Ni$_{3}$Cu$_{3}$S$_{8}$ [R$\bar{3}$m, no. 166], neutral Ni interstitial, 28-atom cell, from the pure elements
functional: LDA
remark: doubtful: it includes the strain energy of another functional's geometry
defect formation energy: -0.52 eV

CuGeAsSe [R3m, no. 160], neutral Se interstitial, 28-atom cell, from the pure elements
functional: PBEsol
defect formation energy: 1.67 eV

Ti$_{2}$NiAl [P4/mmm, no. 123], neutral vacant Ni site, 32-atom cell, from the pure elements
functional: r2SCAN
defect formation energy: 1.78 eV

Hf$_{3}$PtAl$_{3}$Ge$_{2}$ [P31m, no. 157], neutral Pt antisite on the Hf site, 27-atom cell, from the pure elements
functional: PBEsol
defect formation energy: 0.77 eV

Zr$_{8}$C$_{3}$N$_{4}$ [C2/m, no. 12], neutral vacant C site (site 1 of 2), 30-atom cell, from the pure elements
functional: r2SCAN
defect formation energy: 2.23 eV

Sn$_{4}$S$_{6}$SeTe [P3m1, no. 156], neutral vacant S site (site 5 of 6), 36-atom cell, from the pure elements
functional: LDA
remark: doubtful: it includes the strain energy of another functional's geometry
defect formation energy: 1.56 eV

GaAl3As4 [P3m1], neutral Al-on-As antisite (site 4 of 4), 32-atom cell, from the pure elements
functional: LDA
remark: doubtful: it includes the strain energy of another functional's geometry
defect formation energy: 3.21 eV

Ti$_{5}$B$_{2}$Se [I4/mcm, no. 140], neutral Se antisite on the Ti site (3-fold site), 32-atom cell, from the pure elements
functional: r2SCAN
defect formation energy: 1.26 eV